With HSE06 ΔSCF on r2SCAN geometries, we obtain for an O atom (neighbours Ga at 1.82 Å (which has 4 O), Zn at 2.04 Å (5 O), In at 2.20 Å (5 O), Zn at 2.23 Å (3 O); 2.74 Å from the defect) at interstitial H (charge -1; as H on metal; nearest metals Zn at 1.6 Å, Zn at 2.0 Å, Zn at 2.6 Å, Ga at 3.1 Å and Ga at 3.2 Å) in amorphous InGaZnO4 of low density (5.53 g/cm³) (remark: not checked against measurements; a learned potential made the glass; usually not the lowest form at this charge; without the cell's charged background, about 0.2 eV higher per unit of positive charge) an O 1s XPS binding energy shift vs. the mean over O atoms in the defect-free film of -0.56 eV.